L10 VRh; DFT-r2SCAN; ΔE_f -0.40 eV atom⁻¹
In2O (space group P63mc); r2SCAN+rVV10; ΔE_f -0.78 eV atom⁻¹
BaAlInO4 (space group P63); PBEsol+D3(BJ); ΔE_f -2.49 eV atom⁻¹
FeCo3Sn8 (space group P422); DFT-r2SCAN (remark: doubtful: a missing or small moment may come from starting with too little spin, or none); ΔE_f 0.17 eV atom⁻¹
GaAl3AsBi3 (space group P3m1); DFT-r2SCAN; ΔE_f -0.06 eV atom⁻¹
Ti2InC (space group P63/mmc); DFT-r2SCAN; ΔE_f -0.83 eV atom⁻¹
Cd2HgS2Se (space group Imm2); SCAN+rVV10; ΔE_f -0.56 eV atom⁻¹
W3IrPt2 (space group P4/mmm); DFT-r2SCAN; ΔE_f -0.21 eV atom⁻¹
La3YCo4 (space group Imm2); DFT-PBEsol; ΔE_f -0.09 eV atom⁻¹
TiV2Au (space group F-43m); RPA@r2SCAN; ΔE_f -0.01 eV atom⁻¹
ScHfSnN (space group P63mc); MS2 (remark: doubtful: it includes the strain energy of another functional's geometry); ΔE_f -1.28 eV atom⁻¹
ScBiAs2O8 (space group Pnc2); DFT-HSE06; ΔE_f -1.76 eV atom⁻¹
ScRhIn5 (space group P4/mmm); PET-OMAD-S (machine-learned potential); ΔE_f -0.40 eV atom⁻¹
KAuO2 (space group Cmcm); revTPSS (remark: doubtful: it includes the strain energy of another functional's geometry); ΔE_f -0.75 eV atom⁻¹
PbGe3 (space group P-4m2); PET-OMat-S (machine-learned potential); ΔE_f 0.18 eV atom⁻¹
ZnHgPb2O6 (space group R3); TM; ΔE_f -0.94 eV atom⁻¹
La2Ga3C (space group Imm2); DFT-r2SCAN; ΔE_f -0.37 eV atom⁻¹
Na2CdZnF6 (space group Fm-3m); PET-MAD-S 1.6 (machine-learned potential); ΔE_f -2.61 eV atom⁻¹
AgIn5 (space group P4/mmm); DFT-PBEsol; ΔE_f 0.00 eV atom⁻¹
WVSe2Te2 (space group P3m1); PET-OMat-S (machine-learned potential) (remark: doubtful: it includes the strain energy of another functional's geometry); ΔE_f -0.39 eV atom⁻¹
Ni2CuAl4 (space group I4/mmm); r2SCAN+rVV10; ΔE_f -0.42 eV atom⁻¹
Hf3Cu2Ag (space group Cmm2); DFT (LDA) (remark: doubtful: it includes the strain energy of another functional's geometry); ΔE_f -0.11 eV atom⁻¹
Mg2VTaN4 (space group P2/m); DFT-HSE06 (remark: doubtful: it includes the strain energy of another functional's geometry); ΔE_f -1.21 eV atom⁻¹
Rb2NaCaF6 (space group Fm-3m); PET-MAD-S 1.6 (machine-learned potential); ΔE_f -3.03 eV atom⁻¹